Compound; Case; Theory; Remark; Result
silanol-terminated alpha-quartz SiO2 (0001) surface, 9.7 OH nm⁻², all geminal; etch step (*O)2SiF(OH) + HF(g) + NH3(g) → (*O)SiF2(OH) + *OH + NH3(g) (HF breaking the Si-O back bond, with NH3 as the proton's relay), surface area of 1.44 nm² per cell; ωB97M-V//r2SCAN+rVV10; "not checked against measurements; a proton is already shared or passed in the adsorbed state"; coadsorption energy of the two molecules before reaction (negative = bound) -1.18 eV
a-Si3N4 (4.3 F nm⁻², 4.3 NH nm⁻²); etch step (*N)3SiF + HF(g) + NH3(g) → (*N)2SiF2 + *NH + NH3(g) (HF breaking the Si-N back bond, with NH3 as the proton's relay), Si site, starting coordination 1 F (1.58 Å) + 3 N (1.73, 1.77, 1.80 Å), rupture of the 1.80 Å bond, lateral cell area 1.16 nm²; RPBE//r2SCAN+rVV10; "not checked against measurements; one patch of a glass that a learned potential made; one site of one small amorphous model; the surface is metastable, as it has a lower form"; coadsorption energy E_coads of both reactant molecules (negative = bound) -0.74 eV
fluorinated rutile TiO2(110), with 5.2 terminal F and 5.2 bridging F per nm²; etch step *TiF + *O + HF(g) + H2O(g) → *TiF-F + *O-H + H2O(g) (HF splitting its H-F bond over TiF and O, with H2O as the proton's relay), 1.15 nm² cell; HSE06-D3(BJ)//r2SCAN+rVV10; "not checked against measurements; sensitive to the slab's thickness; the surface is metastable, as it has a lower form"; "coadsorption energy of the two molecules before reaction (negative = bound) -0.77 eV; reaction energy from the separated reactants to the separated products 0.88 eV"
AlN(10-10) with each topmost Al capped by one NH2 and each topmost N by one H; etch step *Al + *NH + HF(g) + NH3(g) → *Al-F + *NH-H + NH3(g) (HF splitting its H-F bond over Al and NH, with NH3 as the proton's relay), simulation cell of 0.93 nm²; RPBE//r2SCAN+rVV10; not checked against measurements; coadsorption energy E_coads of both reactant molecules (negative = bound) -0.37 eV
Ge(111) with a single hydrogen atom chemisorbed on each first-layer germanium atom; etch step (*Ge)SiCl3 + HF(g) + H2O(g) → *GeH + H2O(g) + SiCl3F(g) (HF breaking the last Si-Ge back bond, with H2O as the proton's relay), simulation cell of 1.25 nm²; r2SCAN+rVV10; not checked against measurements; "coadsorption energy E_coads of both reactant molecules (negative = bound) -0.82 eV; reaction energy from separated reactants to separated products -0.87 eV; energy change on forming the adsorbed products from the separated reactants -1.27 eV; combined desorption energy of the two volatile products 0.40 eV"
hydroxylated α-Al2O3(0001), with 15.3 bridging OH per nm²; etch step *Al + *OH + HF(g) + H2O(g) → *Al-F + H2O(g) + H2O(g) (HF turning OH into H2O, with H2O as the proton's relay), 1.37 nm² cell; ωB97M-V//r2SCAN+rVV10; not checked against measurements; "coadsorption energy of the two molecules before reaction (negative = bound) -1.22 eV; most favorable ΔEr among the sites examined, with reactants and products both at infinite separation -0.69 eV"
Si(100)-(2×1) with one OH and one H on each dimer, all OH on the same side of the dimer row; etch step (*Si)2(*SiH)Si(OH) + HF(g) + HF(g) → (*Si)2SiF(OH) + *SiH2 + HF(g) (HF breaking the Si-Si dimer bond, with a second HF as the proton's relay), surface area of 1.18 nm² per cell; rev-vdW-DF2//r2SCAN+rVV10; "not checked against measurements; the surface is metastable, as it has a lower form"; "coadsorption energy of the two molecules before reaction (negative = bound) -1.41 eV; reaction energy from the separated reactants to the separated products -1.30 eV; most favorable ΔEr among the sites examined, with reactants and products both at infinite separation -1.35 eV; energy of the adsorbed product state with respect to the separated reactants -1.78 eV; reaction energy of the product desorption step 0.48 eV"
GaN(0001) with Cl at three quarters of a monolayer relative to the top Ga layer; etch step *GaCl + *N + HF(g) + H2O(g) → *GaCl-F + *N-H + H2O(g), where F is shared with Ga and Ga (HF splitting its H-F bond over GaCl and N, with H2O as the proton's relay), one N at the site coordinated before the step to Ga at 1.93, 1.94, 1.95 and 1.98 Å, 1.05 nm² simulation cell; ωB97M-V//r2SCAN+rVV10; "not checked against measurements; other bonds change too; the polar slab has an unscreened field"; coadsorption energy of the two molecules before reaction (negative = bound) -1.28 eV
amorphous InGaZnO4 surface with 6.9 OH nm⁻²; etch step *Zn + *OH + HF(g) + NH3(g) → *Zn-F + H2O(g) + NH3(g) (HF turning OH into H2O, with NH3 as the proton's relay, with its F going to Zn), surface area of 1.16 nm² per cell; HSE06-D3(BJ)//r2SCAN+rVV10; "not checked against measurements; one patch of a glass that a learned potential made; the surface is metastable, as it has a lower form"; "coadsorption energy of the two molecules before reaction (negative = bound) -1.43 eV; reaction energy from the separated reactants to the separated products 0.25 eV; most favorable ΔEr among the sites examined, with reactants and products both at infinite separation -0.28 eV"
hydroxylated β-Ga2O3(010) with 5.8 terminal and 5.8 bridging OH per nm²; etch step *Ga + *OH + HF(g) + HF(g) → *Ga-F + HF(g) + H2O(g) (HF turning OH into H2O, with a second HF as the proton's relay), simulation cell of 1.37 nm²; rev-vdW-DF2//r2SCAN+rVV10; not checked against measurements; "coadsorption energy E_coads of both reactant molecules (negative = bound) -1.44 eV; reaction energy from separated reactants to separated products 0.11 eV; rxn energy (sep. reactants → sep. products, best site found) -0.38 eV; energy change on forming the adsorbed products from the separated reactants -1.79 eV"
OH/H-terminated Si0.5Ge0.5(100) (OH on Si and H on Ge in each dimer, alternating sides of the row); etch step (*Ge)2(*GeH)Si(OH) + HF(g) + HF(g) → (*Ge)(*GeH)SiF(OH) + *GeH + HF(g) (HF breaking the Si-Ge back bond, with a second HF as the proton's relay), Si site, starting coordination 1 O (1.66 Å) + 3 Ge (2.39, 2.39, 2.46 Å), rupture of the 2.39 Å bond, lateral cell area 1.22 nm²; HSE06-D3(BJ)//r2SCAN+rVV10; "not checked against measurements; one random arrangement of the alloy"; "coadsorption energy E_coads of both reactant molecules (negative = bound) -1.29 eV; reaction energy from separated reactants to separated products -0.52 eV; rxn energy (sep. reactants → sep. products, best site found) -0.68 eV; energy change on forming the adsorbed products from the separated reactants -0.82 eV"
zinc-blende ZnS(110), one H2S per outermost Zn, one in three present as SH + H; etch step *Zn + *SH + HCl(g) + H2O(g) → *Zn-Cl + H2O(g) + H2S(g) (HCl turning SH into H2S, with H2O as the proton's relay), surface area of 1.22 nm² per cell; r2SCAN+rVV10; "not checked against measurements; the reference surface relaxed to a lower form"; "coadsorption energy of the two molecules before reaction (negative = bound) -0.78 eV; reaction energy from the separated reactants to the separated products -0.38 eV; most favorable ΔEr among the sites examined, with reactants and products both at infinite separation -0.39 eV; energy of the adsorbed product state with respect to the separated reactants -0.37 eV"